Calculated properties

| Formula | Symmetry | Case | Method | Result | experiment |
|---|---|---|---|---|---|
| K3NaSn3Se8 | P4/nbm | using the r2SCAN-rVV10 relaxed structure | PBE0 | computed band gap 3.07 eV | K3NaSn3Se8 (tetragonal): band gap = 2.2 eV |
| rocksalt sodium chloride | Fm-3m | - | revPBE+D3 | bulk modulus 26 GPa | bulk modulus = 25.3 GPa |
| tetrahydroxydiboron | P21/c | - | r2SCAN meta-GGA | lattice constant a 7.404 Å; lattice constant b 7.637 Å; lattice constant c 7.079 Å; cell angle β 116.42 degrees | - |
| orthorhombic beryllium silicon nitride | Pna21 | - | HSE06 hybrid DFT | computed band gap 6.49 eV | - |